Simulation summary

Crystal	Space group	System	Method	Remark	Result
MgHfTi2O7	C2, #5	neutral vacancy on the O sublattice (site 2 of 4), supercell size: 33 atoms	HSE06	-	calculated maximum gap around the Fermi energy 3.593 eV; calculated energy gap between occupied and unoccupied states 1.954 eV
ordered Ga0.125Al0.875P0.5As0.5	Cm, #8	Pb substituting for Al (site 3 of 7), 7.14% Pb substitution	SCAN+rVV10	-	calculated maximum gap around the Fermi energy 0.864 eV; calculated energy gap between occupied and unoccupied states 0.000 eV
Ga3AlSb4	C2221	Sn substituting for Sb (next to 4 Ga), 1 in 16	r²SCAN	-	calculated maximum gap around the Fermi energy 0.595 eV; calculated energy gap between occupied and unoccupied states 0.000 eV
ZnN2H4Te	P21, #4	-	optB88-vdW	-	calculated maximum gap around the Fermi energy 2.165 eV; calculated energy gap between occupied and unoccupied states 2.165 eV
HgAl2SeTe3	P1, #1	-	HSE06	-	calculated maximum gap around the Fermi energy 1.964 eV; calculated energy gap between occupied and unoccupied states 1.964 eV
LiTl2GaF6	P-3m1	-	GW (G0W0@r2SCAN)	-	calculated maximum gap around the Fermi energy 7.911 eV; calculated energy gap between occupied and unoccupied states 7.911 eV
CsFeF4	P4/nmm, #129	Rb substituting for Cs (site 2 of 2), 1-in-4 replacement	revPBE0	not the ground state	calculated maximum gap around the Fermi energy 4.522 eV; calculated energy gap between occupied and unoccupied states 4.522 eV; net μ_spin per cell 20 μB; highest spin magnetic moment among all atomic sites 4.380 μB
In5AlAs6	Pm	neutral Al-on-In antisite (site 4 of 5), 24-atom cell	HSE06	-	calculated maximum gap around the Fermi energy 0.787 eV; calculated energy gap between occupied and unoccupied states 0.787 eV